Simulation summary

[r2SCAN] LuZrSb (space group I4/mmm), (110) slab, top layer half a layer of Zr, then LuSb: surface energy = 1.2 J/m2
[r2SCAN] Sc2MoO6 (space group P42/mnm), (110) slab, top layer O, then 2 O: surface energy = 0.8 J/m2
[r2SCAN] Mn3CrS6 (space group R-3), (10-10) slab, top layer Mn3CrS6, then Mn3CrS6: surface energy = 0.7 J/m2
[r2SCAN+rVV10] LiLaBi2 (space group P4/nmm), (100) slab, top layer LiLaBi2, then LiLaBi2: surface energy = 1.1 J/m2
[r2SCAN] Pt2GaSn (space group P21/m), (100) slab, top layer Ga, then Sn: surface energy = 1.3 J/m2
[r2SCAN] half-Heusler MgNiBi (space group F-43m), (110) slab, top layer MgNiBi, then MgNiBi: surface energy = 0.9 J/m2
[r2SCAN] SrO2 (space group C2/c), (10-1) slab, top layer O, then Sr: surface energy = 0.5 J/m2
[r2SCAN] Nb2RhAl3 (space group P63/mmc), (10-11) slab, top layer half a layer of Rh, then 2 Al: surface energy = 2.4 J/m2
[r2SCAN] InAlO3 (space group P63/mmc), (10-12) slab, top layer half a layer of O, then AlO: surface energy = 1.5 J/m2
[r2SCAN] ZnSiAsP (space group Cc), (010) slab, top layer ZnAs, then SiP: surface energy = 0.9 J/m2
[r2SCAN] C15 LaPt2 (space group Fd-3m), (110) surface, ending in half a plane of Pt over LaPt: surface energy = 1.3 J/m2
[r2SCAN+rVV10] CrTeSe4 (space group P2/m), (100) slab, top layer Se, then Se and CrTe: surface energy = 0.2 J/m2
[r2SCAN] BiGa2S4 (space group P4/nnc), (101) slab, top layer half a layer of S, then half a layer of Ga, half a layer of S, S, Ga, S and Bi: surface energy = 0.4 J/m2
[r2SCAN+U] Na4FeO4 (space group P-1), (001) slab, top layer Na, then O: surface energy = 0.7 J/m2
[r2SCAN] UTcC2 (space group Pnma), (001) surface, ending in C over U: surface energy = 2.3 J/m2
[r2SCAN] Co2Al9 (space group P21/c), (111) slab, top layer Al, then Al and 2 Al: surface energy = 1.4 J/m2